formula  symmetry  system  method  result
Cs2CuNbSe4  Fddd  +3% uniaxial strain along [001]  DFT (PBEsol)  theoretical band gap 1.64 eV
CsAu  Pm-3m  -2.25% uniaxial strain along [111]  HSE06 hybrid DFT  theoretical direct band gap 1.175 eV